crystal & space group & case & functional & Seebeck coefficient (1e+18 cm⁻³ doping, 600 K) [uV/K] & Seebeck coefficient (1e+19 cm⁻³ doping, 600 K) [uV/K] & Seebeck coefficient (1e+20 cm⁻³ doping, 600 K) [uV/K] & Seebeck coefficient (1e+21 cm⁻³ doping, 600 K) [uV/K] \\
\hline
Pd3Cs2Se4 & Fmmm, No. 69 & p-type conduction & HSE06+SOC & 697 & 498 & 301 & 112 \\